crystal; system; theory; remark; shortest bond from adsorbate H to surface Hf [Å]; largest change in B-H bond length on adsorption [Å]
B2H6 adsorbed on aminated monoclinic HfO2(001), with 3.8 bridging NH2 and 3.8 bridging OH per nm²; coverage 0.95 per nm², intact; r²SCAN+rVV10; the surface is metastable, as it has a lower form; 2.66; 0.007